the gas-phase reaction Cu(hfac)2(CO) → Cu(hfac)2 + CO (hfac: hexafluoroacetylacetonato) was studied in PBE0-D3(BJ) (remark: a ligand is only loosely held), where its d_reactant(Cu-C), leaving ligand equals 2.708 angstrom, its total Mayer-Wiberg bond order to the leaving ligand equals 0.06, its total Bader charge of the departing ligand in the reactant complex equals 0.03 e and its De (frozen fragment geometries) equals 19 kJ mol⁻¹.

Within rev-vdW-DF2 with spin-orbit coupling, a 5-layer stack of WSe2 in AbA BcB CaC AbA CaC stacking (sites lettered from the bottom, anions in capitals) (remark: not checked against measurements) is found to have an average electrostatic potential at the atoms of layer 2 relative to those of layer 1 (layers numbered from the bottom) of -42.4 mV, an average electrostatic potential at the atoms of layer 3 relative to those of layer 2 (layers numbered from the bottom) of -52.9 mV, an average electrostatic potential at the atoms of layer 4 relative to those of layer 3 (layers numbered from the bottom) of -50.9 mV and an average electrostatic potential at the atoms of layer 5 relative to those of layer 4 (layers numbered from the bottom) of 40.2 mV.

Within rev-vdW-DF2 on r2SCAN+rVV10 geometries, isolated Mo atom on substrate-free 1H-MoSe₂ single layer with a through-thickness Se divacancy, one Se atom missing from each face at the same lateral site (remark: not checked against measurements; leaving the opening costs more) is found to have a penetration barrier through the sheet from the landing site of 1.64 eV.

Co (P6₃/mmc) (at a constant hydrostatic tensile stress of 2 GPa) was studied in r2SCAN meta-GGA, where its unit-cell parameter a equals 2.476 angstrom and its unit-cell edge length c equals 4.027 angstrom.

Within LAK on r2SCAN geometries, an In atom (bonded to 5 O; to 6 O without the defect; 3.82 Å from the defect) at interstitial H (charge -1; as a hydroxyl; nearest metals Ga at 2.5 Å, In at 2.7 Å, Zn at 3.0 Å, In at 3.4 Å and In at 3.5 Å) in amorphous phase of InGaZnO₄ (270 K/ps quench) (remark: such values missed their lab check, which had only other elements; a learned potential made the glass; it may ionize in a larger cell; metals trap two of the electrons, and in HSE06 such forms are almost never as stable as charge +1) is found to have a ¹¹⁵In NQCC (C_Q) of 200 MHz.

Within r2SCAN + Landauer transport, C at the Σ3 (112)[1-10] symmetric tilt grain boundary in fcc Rh (interstitial, 1.41 solute atoms per nm²) (remark: this method missed its lab check on pure metals' clean boundaries; may not be converged) is found to have a ΔγGB (specific resistance change from the clean GB) of 0.002 fΩ m², a RA product of 0.369 fΩ m², a mean probability of electron backscattering at the interface of 46.0 % and a conductance per area from the Landauer formula of 1.248 ×10¹⁵ S/m².

Within HSE06 hybrid DFT, a Si antisite on the N site (Si_N) in β-Si₃N₄ (charge +2, spin 1/2, on the N site with 3 Si at a mean 1.73 Å, about C1 symmetry, nucleus: Si with 3 N at 1.68 to 1.70 Å and 1 Si at 2.33 Å, 2.33 Å from the atom with the most spin) (remark: the isotropic part lacks core polarization) is found to have a ²⁹Si isotropic hyperfine coupling constant of -69.0 MHz and an A_dip(²⁹Si) (A∥ = A_iso + 2A_dip) of -19.4 MHz.

Within optB88-vdW//rev-vdW-DF2, NH₂ adsorbed on a (0001) ruthenium surface already carrying 1.3 ethylcyclopentadienyl ligands per square nanometer (surface cell area 1.59 nm²) (remark: the same calculation in rev-vdW-DF2 missed its lab check on clean surfaces) is found to have a formation energy ΔEf with respect to gaseous NH₃ and H₂ of -0.63 eV.